## step with initial state cyclo[C(CH2CH3)(O)CHCCHCHCH]* and final state CH3CH2C(O)CHCCHCHCH* on Ru (0001)
RPBE//rev-vdW-DF2 results
ETS − EIS, with the adsorbed reactant as initial state: 0.96 eV

## Si(CH3)2* fragmentation step giving SiCH3* + CH3* on an Co(0001) slab
optB88-vdW//rev-vdW-DF2 results
remark: the same calculation in rev-vdW-DF2 missed its lab check
ETS − EIS, with the adsorbed reactant as initial state: 0.55 eV

## CH2NC(ads) → CHNC(ads) + H(ads) on the Ir(111) surface
optB88-vdW//rev-vdW-DF2 results
remark: the same calculation in rev-vdW-DF2 missed its lab check
ETS − EIS, with the adsorbed reactant as initial state: 1.07 eV

## CH3C(O)CC(CH)O(ads) → CH2C(O)CC(CH)O(ads) + H(ads) on the Mo(110) surface
optB88-vdW//rev-vdW-DF2 results
remark: the same calculation in rev-vdW-DF2 missed its lab check
ETS − EIS, with the adsorbed reactant as initial state: 0.96 eV

## reaction SiHCl2* → SiCl2* + H* on Si-terminated ZrSi2(021) (axes c < a < b)
RPBE//rev-vdW-DF2 results
remark: the barrier may be too low, as DFT didn't follow the whole path
ETS − EIS, with the adsorbed reactant as initial state: 0.58 eV

## the reaction SiF4* → SiF3* + F* on Si-terminated tetragonal MoSi2(112) precovered with 7.3 Si per nm², 1.24 nm² cell
RPBE//rev-vdW-DF2 results
remark: the search may have missed a lower arrangement of the layer; the reactant is unbound in this method, so this means little
ETS − EIS, with the adsorbed reactant as initial state: 0.96 eV

## decomposition SiH2Cl* → SiHCl* + H* over MnP-structured RhSi (011), Si termination, axes b < a < c
optB88-vdW//rev-vdW-DF2 results
remark: the same calculation in rev-vdW-DF2 missed its lab check
ETS − EIS, with the adsorbed reactant as initial state: 0.41 eV

## the reaction CCHCHCHCHC* → CCHCHCCHC* + H* on Si-terminated C54-TiSi2(111)
RPBE//rev-vdW-DF2 results
remark: the surface itself rearranges; the barrier may be far too high, as the path may not begin at the reactant's lowest pose
ETS − EIS, with the adsorbed reactant as initial state: 1.53 eV

## step with initial state cyclo[CCHCHCHCH]* and final state CHCHCHCHC* on Rh (111)
r2SCAN+rVV10//rev-vdW-DF2 results
remark: the same calculation in rev-vdW-DF2 missed its lab check; the slab's lower magnetic state isn't used
ETS − EIS, with the adsorbed reactant as initial state: 0.87 eV

## reaction Mo((CH3)3CN)(N(CH3)2)* → Mo((CH3)3CN)* + N(CH3)2* on Mo/N-terminated β-Mo2N(001)
rev-vdW-DF2 results
remark: this method missed its lab check; the program warned about an electronic state
ETS − EIS, with the adsorbed reactant as initial state: 1.32 eV

## reaction H2* → 2 H* on Al-terminated θ-CuAl2(001) precovered with 2.7 (Cp) per nm², 1.83 nm² of surface per periodic cell
r2SCAN+rVV10//rev-vdW-DF2 results
remark: the same calculation in rev-vdW-DF2 missed its lab check on clean surfaces' barriers
ETS − EIS, with the adsorbed reactant as initial state: 0.88 eV
reverse activation barrier from the separately adsorbed products: 1.12 eV
transition-state level on the energy profile, with the gas-phase reactant as zero: 0.82 eV

## AlH(CH3)2* → Al(CH3)2* + H* on Al/Ni-terminated NiAl(110) with 8.5 preadsorbed CO per nm², 0.94 nm² of surface per periodic cell
RPBE//rev-vdW-DF2 results
remark: the reactant is unbound in this method, so this means little
ETS − EIS, with the adsorbed reactant as initial state: 0.26 eV

## Al–acac bond cleavage (Al(acac)* → Al* + acac*) on the Cu(111) facet, acac: acetylacetonate
r2SCAN+rVV10//rev-vdW-DF2 results
remark: the same calculation in rev-vdW-DF2 missed its lab check
ETS − EIS, with the adsorbed reactant as initial state: 2.31 eV

## Ti(CH2)(CH3)* → Ti(CH3)* + CH2* on N/Ti-terminated TiN(100)
rev-vdW-DF2 results
remark: this method missed its lab check
ETS − EIS, with the adsorbed reactant as initial state: 1.95 eV

## dissociation of adsorbed MoOCl into MoO* and Cl* on Si-terminated Mo3Si(110)
optB88-vdW//rev-vdW-DF2 results
remark: the same calculation in rev-vdW-DF2 missed its lab check
ETS − EIS, with the adsorbed reactant as initial state: 0.89 eV

## reaction CH2C* → CH2* + C* on N-terminated ε-TaN(10-11)
r2SCAN+rVV10//rev-vdW-DF2 results
remark: the same calculation in rev-vdW-DF2 missed its lab check
ETS − EIS, with the adsorbed reactant as initial state: 2.09 eV

## the reaction BC* → B* + C* on Si-terminated tetragonal WSi2(112)
r2SCAN+rVV10//rev-vdW-DF2 results
remark: the same calculation in rev-vdW-DF2 missed its lab check; the surface itself rearranges
ETS − EIS, with the adsorbed reactant as initial state: 2.04 eV

## the reaction Al(Me-amd)I* → Al(Me-amd)* + I* on Al/Sc-terminated Al3Sc(111), Me-amd: N,N'-dimethylacetamidinate
RPBE//rev-vdW-DF2 results
remark: the top lies below the separated reactants or products
ETS − EIS, with the adsorbed reactant as initial state: -0.01 eV

## SiHCl(ads) → SiCl(ads) + H(ads) on the Ni(111) surface
optB88-vdW//rev-vdW-DF2 results
remark: the same calculation in rev-vdW-DF2 missed its lab check; the saddle is mainly another motion than the bond's breaking
ETS − EIS, with the adsorbed reactant as initial state: 0.08 eV

## the reaction BCl* → B* + Cl* on W(110)
rev-vdW-DF2 results
remark: this method missed its lab check
ETS − EIS, with the adsorbed reactant as initial state: 0.54 eV

## the reaction CH* → C* + H* on Si-terminated NbSi2(10-12)
rev-vdW-DF2 results
remark: this method missed its lab check
ETS − EIS, with the adsorbed reactant as initial state: 1.52 eV

## *CH3N → *CH2N + *H on the Ni/Si-terminated NiSi(111) facet
rev-vdW-DF2 results
remark: this method missed its lab check
ETS − EIS, with the adsorbed reactant as initial state: 1.01 eV

## IrI dissociation step (IrI* → Ir* + I*) on IrSi(011) with Si termination in the b < a < c setting
RPBE//rev-vdW-DF2 results
ETS − EIS, with the adsorbed reactant as initial state: 0.42 eV

## the reaction Al(EtCp)(CH3)2* → Al(CH3)2* + (EtCp)* on Al-terminated RuAl(100)
optB88-vdW//rev-vdW-DF2 results
remark: the same calculation in rev-vdW-DF2 missed its lab check
ETS − EIS, with the adsorbed reactant as initial state: 0.42 eV
transition-state level on the energy profile, with the gas-phase reactant as zero: -1.41 eV